Calculated properties

amorphous gallium-zinc oxide (1:5 Ga:Zn), O atom (bonded to 2 Ga and 1 Zn; 2.95 Å from the defect) at interstitial H (charge -1; as H on metal; nearest metals Zn at 1.5 Å, Zn at 2.0 Å, Zn at 2.7 Å, Zn at 2.8 Å and Zn at 3.0 Å) by DFT-r2SCAN (remark: not checked against measurements; a learned potential made the glass; usually not the lowest form at this charge; without the cell's charged background, about 0.2 eV higher per unit of positive charge; with the core hole its sign may differ) → initial-state oxygen 1s core-electron binding energy minus its mean value in the film without defects -0.08 eV, initial-state contribution to the O 1s binding energy shift, referenced to the same atom with no defect present -0.11 eV
amorphous In-Ga-Zn oxide (In:Ga:Zn = 4:1:1), O atom (bonded to 4 In; 2.97 Å from the defect) at interstitial H (charge +1; as a hydroxyl; nearest metals Ga at 2.7 Å, Ga at 2.7 Å, In at 2.8 Å, In at 2.8 Å and In at 3.0 Å) by DFT-r2SCAN (remark: not checked against measurements; a learned potential made the glass; without the cell's charged background, about 0.2 eV higher per unit of positive charge; with the core hole its sign may differ) → initial-state oxygen 1s core-electron binding energy minus its mean value in the film without defects 0.26 eV, initial-state contribution to the O 1s binding energy shift, referenced to the same atom with no defect present -0.07 eV
amorphous indium-gallium oxide (3:1 In:Ga), O atom (bonded to 3 In; 3.67 Å from the defect) at an O vacancy holding one H (charge -1; as H on metal; the missing O was bonded to 3 In and 1 Ga; nearest metals Ga at 1.7 Å, In at 1.9 Å, In at 2.4 Å, In at 2.5 Å and In at 3.6 Å) by DFT-r2SCAN (remark: not checked against measurements; a learned potential made the glass; it may ionize in a larger cell; metals trap two of the electrons, and in HSE06 such forms are almost never as stable as charge +1; without the cell's charged background, about 0.2 eV higher per unit of positive charge; with the core hole its sign may differ) → initial-state oxygen 1s core-electron binding energy minus its mean value in the film without defects -0.19 eV, initial-state contribution to the O 1s binding energy shift, referenced to the same atom with no defect present -0.09 eV
amorphous indium-zinc oxide (1:3 In:Zn), O atom (bonded to 2 In and 1 Zn; to 2 In and 2 Zn without the defect; 2.66 Å from the defect) at an O vacancy (charge +2; the missing O was bonded to 1 In and 4 Zn; nearest metals Zn at 2.0 Å, Zn at 2.1 Å, Zn at 2.3 Å, In at 2.4 Å and Zn at 3.0 Å) by DFT-r2SCAN (remark: not checked against measurements; a learned potential made the glass; includes a lasting rearrangement of the glass; without the cell's charged background, about 0.2 eV higher per unit of positive charge; with the core hole its sign may differ) → initial-state oxygen 1s core-electron binding energy minus its mean value in the film without defects -0.04 eV, initial-state contribution to the O 1s binding energy shift, referenced to the same atom with no defect present -0.27 eV
amorphous indium-gallium oxide (1:5 In:Ga), O atom (bonded to 3 Ga; 3.22 Å from the defect) at an O vacancy holding one H (charge +1; as H on metal; the missing O was bonded to 3 Ga; nearest metals Ga at 1.8 Å, Ga at 2.0 Å, Ga at 2.1 Å, Ga at 3.1 Å and Ga at 3.6 Å) by DFT-r2SCAN (remark: not checked against measurements; a learned potential made the glass; without the cell's charged background, about 0.2 eV higher per unit of positive charge; with the core hole its sign may differ) → initial-state oxygen 1s core-electron binding energy minus its mean value in the film without defects 0.14 eV, initial-state contribution to the O 1s binding energy shift, referenced to the same atom with no defect present -0.08 eV
amorphous In-Zn oxide (In:Zn = 5:1), O atom (bonded to 3 In and 1 Zn; 2.97 Å from the defect) at an O vacancy (charge +2; the missing O was bonded to 4 In; nearest metals In at 1.8 Å, In at 2.4 Å, In at 2.9 Å, In at 3.0 Å and Zn at 3.2 Å) by DFT-r2SCAN (remark: not checked against measurements; a learned potential made the glass; without the cell's charged background, about 0.2 eV higher per unit of positive charge; with the core hole its sign may differ) → initial-state oxygen 1s core-electron binding energy minus its mean value in the film without defects 0.04 eV, initial-state contribution to the O 1s binding energy shift, referenced to the same atom with no defect present 0.15 eV
amorphous In-Ga-Zn-O (In:Ga:Zn = 1:4:1), O atom (bonded to 1 In and 2 Ga; 3.71 Å from the defect) at interstitial H (charge -1; as a hydroxyl; nearest metals Ga at 2.5 Å, Zn at 2.7 Å, In at 2.7 Å, Ga at 3.0 Å and In at 3.0 Å) by DFT-r2SCAN (remark: not checked against measurements; a learned potential made the glass; it may ionize in a larger cell; metals trap two of the electrons, and in HSE06 such forms are almost never as stable as charge +1; includes a lasting rearrangement of the glass; without the cell's charged background, about 0.2 eV higher per unit of positive charge; with the core hole its sign may differ) → initial-state oxygen 1s core-electron binding energy minus its mean value in the film without defects -0.62 eV, initial-state contribution to the O 1s binding energy shift, referenced to the same atom with no defect present 0.04 eV
amorphous In-Ga-Zn-O (In:Ga:Zn = 2:3:1), O atom (bonded to 1 In, 1 Ga and 1 Zn; 3.23 Å from the defect) at an O vacancy holding one H (charge -1; as H on metal; the missing O was bonded to 1 In, 2 Ga and 1 Zn; nearest metals Ga at 1.6 Å, Ga at 1.8 Å, Zn at 2.5 Å, In at 2.8 Å and Ga at 3.3 Å) by DFT-r2SCAN (remark: not checked against measurements; a learned potential made the glass; metals trap two of the electrons, and in HSE06 such forms are almost never as stable as charge +1; without the cell's charged background, about 0.2 eV higher per unit of positive charge; with the core hole its sign may differ) → initial-state oxygen 1s core-electron binding energy minus its mean value in the film without defects -0.06 eV, initial-state contribution to the O 1s binding energy shift, referenced to the same atom with no defect present 0.19 eV
amorphous In-Ga-Zn-O (In:Ga:Zn = 10:1:1), O atom (bonded to 4 In; 3.51 Å from the defect) at an O vacancy (charge +2; the missing O was bonded to 3 In and 1 Zn; nearest metals In at 2.0 Å, Zn at 2.2 Å, In at 2.2 Å, In at 2.9 Å and Zn at 3.1 Å) by DFT-r2SCAN (remark: not checked against measurements; a learned potential made the glass; includes a lasting rearrangement of the glass; without the cell's charged background, about 0.2 eV higher per unit of positive charge; with the core hole its sign may differ) → initial-state oxygen 1s core-electron binding energy minus its mean value in the film without defects 0.24 eV, initial-state contribution to the O 1s binding energy shift, referenced to the same atom with no defect present 0.63 eV
amorphous In-Ga-Zn-O (In:Ga:Zn = 2:1:3), O atom (bonded to 1 Ga and 3 Zn; 3.50 Å from the defect) at interstitial H (charge -1; as a hydroxyl; nearest metals Zn at 2.2 Å, In at 2.4 Å, In at 2.6 Å, Zn at 2.7 Å and Zn at 2.8 Å) by DFT-r2SCAN (remark: not checked against measurements; a learned potential made the glass; it may ionize in a larger cell; metals trap two of the electrons, and in HSE06 such forms are almost never as stable as charge +1; without the cell's charged background, about 0.2 eV higher per unit of positive charge; with the core hole its sign may differ) → initial-state oxygen 1s core-electron binding energy minus its mean value in the film without defects -0.17 eV, initial-state contribution to the O 1s binding energy shift, referenced to the same atom with no defect present -0.04 eV
amorphous gallium-zinc oxide (1:2 Ga:Zn), O atom (bonded to 2 Ga and 1 Zn; 3.58 Å from the defect) at an O vacancy holding one H (charge +1; as H on metal; the missing O was bonded to 1 Ga and 2 Zn; nearest metals Ga at 1.7 Å, Zn at 1.9 Å, Zn at 3.3 Å, Zn at 3.3 Å and Ga at 3.3 Å) by DFT-r2SCAN (remark: not checked against measurements; a learned potential made the glass; without the cell's charged background, about 0.2 eV higher per unit of positive charge; with the core hole its sign may differ) → initial-state oxygen 1s core-electron binding energy minus its mean value in the film without defects -0.10 eV, initial-state contribution to the O 1s binding energy shift, referenced to the same atom with no defect present 0.00 eV
amorphous In-Ga-Zn-O (In:Ga:Zn = 5:1:3), O atom (bonded to 4 In; 3.28 Å from the defect) at an O vacancy holding one H (charge +1; as H on metal; the missing O was bonded to 2 In and 2 Zn; nearest metals Zn at 1.9 Å, Zn at 2.0 Å, In at 2.2 Å, In at 2.4 Å and Ga at 3.3 Å) by DFT-r2SCAN (remark: not checked against measurements; a learned potential made the glass; without the cell's charged background, about 0.2 eV higher per unit of positive charge; with the core hole its sign may differ) → initial-state oxygen 1s core-electron binding energy minus its mean value in the film without defects 0.14 eV, initial-state contribution to the O 1s binding energy shift, referenced to the same atom with no defect present 0.12 eV